Simulation summary

| formula | case | functional | remark | result |
|---|---|---|---|---|
| the aqueous equilibrium [Ce(H2O)8]³⁺ + H3SiO4⁻ ⇌ [Ce(H3SiO4)(H2O)7]²⁺ + H2O | ligand, in any protonation state: silicate | r2SCAN-D4/SMD//B3LYP-D4 with no outer waters | the same calculation in ωB97M-V/SMD missed its lab check; the method's mean absolute error on like measurements is 8.8 log units; Ce's f orbital was held fixed, which can move it by several kJ/mol | log₁₀ K_bind (25 °C) 12.7 |
| the aqueous equilibrium [NiCl(H2O)5]⁺ + Cl⁻ ⇌ [NiCl2(H2O)4] + H2O | - | ωB97M-V/C-PCM//B3LYP-D4 with no outer waters | the same calculation in ωB97M-V/SMD missed its lab check | log₁₀ K_bind (25 °C) 4.0 |
| complex formation in water according to [Ba(H2O)9]²⁺ + C6H5O7³⁻ = [Ba(C6H5O7)(H2O)5]⁻ + 4 H2O | ligand, in any protonation state: citrate | ωB97M-V/SMD//B3LYP-D4 with no outer waters | this method missed its lab check; the method's mean absolute error on like measurements is 8.1 log units | log₁₀ K_bind (25 °C) 11.3; ΔG°_rxn(25 °C) -64.7 kJ/mol |
| aqueous-phase ligand substitution [Co(H2O)6]²⁺ + C3H5NO2S²⁻ → [Co(C3H5NO2S)(H2O)3] + 3 H2O | ligand, in any protonation state: L-cysteinate | ωB97M-V/C-PCM//B3LYP-D4 with no outer waters | the same calculation in ωB97M-V/SMD missed its lab check | log₁₀ K_bind (25 °C) 29.4 |
| ligand substitution reaction [In(H2O)6]³⁺ + C2H3N3 → [In(C2H3N3)(H2O)5]³⁺ + H2O in water | ligand, in any protonation state: 1,2,3-triazole | PBE0-D3(BJ)/SMD//B3LYP-D4 with 12 explicit outer waters | the same calculation in ωB97M-V/SMD missed its lab check; the method's mean absolute error on like measurements is 2.2 log units | log₁₀ K_bind (25 °C) 3.2 |
| reaction [Bi(H2O)8]³⁺ + F⁻ ⇌ [BiF(H2O)7]²⁺ + H2O in aqueous solution | - | ωB97M-V/C-PCM//B3LYP-D4 with no outer waters | the same calculation in ωB97M-V/SMD missed its lab check | log₁₀ K_bind (25 °C) 27.4 |
| the aqueous equilibrium [Fe(CN)(H2O)5]²⁺ + CN⁻ ⇌ [Fe(CN)2(H2O)4]⁺ + H2O | ligand, in any protonation state: cyanide | ωB97M-V/SMD//B3LYP-D4 with 12 explicit outer waters | this method missed its lab check; the method's mean absolute error on like measurements is 1.8 log units; a structure keeps a stray imaginary mode | log₁₀ K_bind (25 °C) 3.9; ΔG°_rxn(25 °C) -22.4 kJ/mol |
| ligand substitution reaction [In(H2O)6]³⁺ + CH4N2O → [In(CH4N2O)(H2O)5]³⁺ + H2O in water | ligand, in any protonation state: urea | DLPNO-CCSD(T)/CBS//B3LYP-D4 plus ωB97M-V/SMD solvation with no outer waters | the same calculation in ωB97M-V/SMD missed its lab check; the method's mean absolute error on like measurements is 9.5 log units | log₁₀ K_bind (25 °C) 2.2 |